With PBE, we obtain for Pb4S3Se in Cmmm (-3% biaxial strain in the (001) plane) a strain energy of 16.26 meV per atom and a mean in-plane stress (negative in compression) of -3.247 GPa.

Calculations on monoclinic CdZnS2 in Pm (-0.75% biaxial strain parallel to (001)) with PET-OMat-S (machine-learned potential) yield a strain energy of 0.901 meV per atom and a mean in-plane stress (negative in compression) of -0.844 GPa.

With PET-MAD-S 1.6 (machine-learned potential), we obtain for CdZn2O3 in Imm2 (-1.5% biaxial strain in the (001) plane) a strain energy of 1.287 meV per atom and a mean in-plane stress (negative in compression) of -1.089 GPa.

With PBEsol, we obtain for alpha-NaAlO2 in R-3m (-1% strain applied along the [1-100] axis) a strain energy of 0.906 meV per atom and an applied uniaxial stress (σ > 0 for tension) of -3.090 GPa.

With PET-MAD-S 1.6 (machine-learned potential), we obtain for rhombohedral SnSi7C8 in R3m (shear strain of +4.5% between the [11-20] and [1-100] directions) a strain energy of 11.88 meV per atom and a shear stress τ of 7.754 GPa.

Calculations on GaN (-1.5% biaxial strain parallel to (11-20)) with MACE-MPA-0+D3(BJ) (machine-learned potential) yield a strain energy of 5.574 meV per atom and a mean in-plane stress (negative in compression) of -5.251 GPa.

Calculations on LiTaO3 in Cmcm (-3% biaxial strain in the (100) plane, other dimensions held) with PET-OMAD-S (machine-learned potential) yield a strain energy of 19.20 meV per atom and a mean in-plane stress (negative in compression) of -8.065 GPa.

With SevenNet-0+D3(BJ) (machine-learned potential), we obtain for monoclinic PbCd5S3Se3 in Cm (shear strain of +1.5% between the [100] and [010] directions) a strain energy of 0.076 meV per atom and a shear stress τ of 0.067 GPa.

With r2SCAN, we obtain for hexagonal Ba4Ta2O9 in P63/m (under biaxial strain of +2.4% in the (0001) plane, other dimensions fixed) a strain energy of 12.95 meV per atom and a mean in-plane stress (negative in compression) of 4.657 GPa.

Calculations on Ruddlesden-Popper Sr2SnO4 in I4/mmm (+1.6% biaxial strain parallel to (110)) with rigid-ion Morse (force field) yield a strain energy of 4.941 meV per atom and a mean in-plane stress (negative in compression) of 3.201 GPa.

With PBE, we obtain for SnGe13 in Cm (-3% biaxial strain in the (010) plane) a strain energy of 19.48 meV per atom and a mean in-plane stress (negative in compression) of -4.298 GPa.

Calculations on CuPt-ordered InGaP2 (-1% biaxial strain parallel to (0001)) with PBE yield a strain energy of 2.245 meV per atom and a mean in-plane stress (negative in compression) of -1.490 GPa.